When Zr on Hf's site next to interstitial H in monoclinic HfO2 (space group P21/c) (net spin 1 μB at charge 0 and 0 μB at charge -1, in a metastable form at charge -1) is calculated with HSE06 (remark: one charge is never the lowest (negative U)), the configuration-coordinate difference ΔQ between the q = 0 and q = -1 equilibrium geometries is 2.09 amu^½ Å and the max. atomic displacement, 0/-1 is 0.14 Å.